At the r²SCAN+D3(BJ) level, Bi₂OS₂ (P4/nmm, tetragonal) shows a lowest zone-center optical phonon frequency (negative if imaginary) of 24.84 cm^-1.